Simulation summary

Q: What does PBEsol ΔSCF on r2SCAN+rVV10 geometries give for a Br atom (bonded to Zr, and to Cu of the surface; one of 2 alike) of intact adsorbed ZrBr4 on adsorbate-free Cu (111) facet (coverage 1.14 per nm²) (remark: not checked against measurements)?
A: The ΔBE(Br 3d5/2) vs. Br bonded to Zr in ZrBr₄(g) (adsorbate-free surface work function Φ added) is -2.20 eV.

Q: What does PBEsol ΔSCF on r2SCAN+rVV10 geometries give for a Br atom (bonded to H, and to Ti of the surface) of intact adsorbed HBr on bare (001) surface of C54-TiSi₂ (coverage 0.64 per nm²) (remark: not checked against measurements; the thin slab distorts; the surface is metastable, as it has a lower form; at best metastable, as a reacted form is lower)?
A: The ΔBE(Br 3d5/2) vs. Br bonded to H in HBr(g) (adsorbate-free surface work function Φ added) is -2.47 eV.

Q: What does PBEsol ΔSCF on r2SCAN+rVV10 geometries give for a Br atom (no bond to the surface; accepting 3 H bonds from O) of reacted HBr (split into Br (with no bond to the surface) and H (on O)) on hydroxylated α-Al2O3(0001), with 15.3 bridging OH per nm² (coverage 0.73 per nm²) (remark: not checked against measurements; other products may be lower)?
A: The Br 3d5/2 core-level shift with respect to H-bound Br in gaseous HBr is -5.13 eV.

Q: What does PBEsol ΔSCF on r2SCAN+rVV10 geometries give for a Br atom (bonded to Si of the surface) of reacted SiBr4 (split into Br3Si (on Ni and Si) and Br (on Si)) on pristine NiSi(010) in the Pnma setting with b as the smallest lattice parameter (coverage 0.89 per nm²) (remark: not checked against measurements; the thin slab distorts; the surface is metastable, as it has a lower form; other products may be lower)?
A: The ΔBE(Br 3d5/2) vs. Br bonded to Si in SiBr₄(g) (adsorbate-free surface work function Φ added) is -2.94 eV.

Q: What does PBEsol ΔSCF on r2SCAN+rVV10 geometries give for a Br atom (in BrSi; bonded to Si) of reacted SiBr4 (split into BrSi (on Rh) and 3 × Br (on Rh)) on adsorbate-free Rh (111) facet (coverage 1.01 per nm²) (remark: not checked against measurements; other products may be lower)?
A: The ΔBE(Br 3d5/2) vs. Br bonded to Si in SiBr₄(g) (adsorbate-free surface work function Φ added) is -1.88 eV.

Task: estimate the RPBE ΔSCF on r2SCAN+rVV10 geometries result for a Br atom (bonded to Hf, and to Ru of the surface) of intact adsorbed HfBr4 on 0.25 ML O(hcp)/Ru(0001)-(2×2) (coverage 0.99 per nm²) (remark: not checked against measurements; partly dissociated, with a bond stretched by over 18%; a bond of the surface opens).
Answer: ΔBE(Br 3d5/2) vs. Br bonded to Hf in HfBr₄(g) (adsorbate-free surface work function Φ added) -1.98 eV

Task: estimate the RPBE ΔSCF on r2SCAN+rVV10 geometries result for a Br atom (in Br4Hf; bonded to Hf, and to 3 W of the surface; one of 2 alike) of reacted HfBr4 (split into Br2Hf (on W) and 2 × Br (on W)) on bare W(110) (coverage 0.88 per nm²) (remark: not checked against measurements; other products may be lower).
Answer: ΔBE(Br 3d5/2) vs. Br bonded to Hf in HfBr₄(g) (adsorbate-free surface work function Φ added) -1.39 eV

Q: What does PBEsol ΔSCF on r2SCAN+rVV10 geometries give for a Br atom (in Br3Hf; bonded to Hf) of reacted HfBr4 (split into Br3Hf (on Hf and O) and Br (on Hf)) on hydroxylated monoclinic HfO2(-111), with 2.3 terminal OH and 2.3 bridging OH per nm² (coverage 0.76 per nm²) (remark: not checked against measurements; other products may be lower)?
A: The Br 3d5/2 core-level shift with respect to Hf-bound Br in gaseous HfBr₄ is -2.14 eV.

Q: What does RPBE ΔSCF on r2SCAN+rVV10 geometries give for a Br atom (bonded to 2 Ir of the surface; accepting an H bond from O) of reacted HBr (split into Br (on Ir) and H (on O)) on Ir(111)-(2×2)-O (θ = 1/4, fcc sites) (coverage 0.98 per nm²) (remark: not checked against measurements; other products may be lower)?
A: The ΔBE(Br 3d5/2) vs. Br bonded to H in HBr(g) (adsorbate-free surface work function Φ added) is -3.06 eV.

Task: estimate the HSE06 ΔSCF on r2SCAN+rVV10 geometries result for a Br atom (bonded to 2 Zn of the surface; accepting an H bond from O) of reacted HBr (split into Br (on Zn) and H (on O)) on (0001)-oriented wurtzite-phase ZnO, surface-hydroxylated to 5.6 bridging OH groups/nm² (coverage 0.92 per nm²) (remark: not checked against measurements; the slab has an unscreened polarization field; other products may be lower).
Answer: Br 3d5/2 core-level shift with respect to H-bound Br in gaseous HBr -5.06 eV

Q: What does PBEsol ΔSCF on r2SCAN+rVV10 geometries give for a Br atom (no bond to the surface; accepting 3 H bonds from N) of reacted HBr (split into Br (with no bond to the surface) and H (on N)) on amorphous Si₃N₄ (NH₂: 4.3 nm⁻², NH: 4.3 nm⁻²) (coverage 0.86 per nm²) (remark: not checked against measurements; one small patch, and a learned potential made the glass; the surface is metastable, as it has a lower form; other products may be lower)?
A: The Br 3d5/2 core-level shift with respect to H-bound Br in gaseous HBr is -5.87 eV.

Task: estimate the PBEsol ΔSCF on r2SCAN+rVV10 geometries result for a Br atom (bonded to Si of the surface) of reacted HBr (split into Br (on Si) and H (on Si)) on clean Si(100)-p(2×2) with buckled dimers (coverage 0.85 per nm²) (remark: not checked against measurements; other products may be lower).
Answer: Br 3d5/2 core-level shift with respect to H-bound Br in gaseous HBr -3.22 eV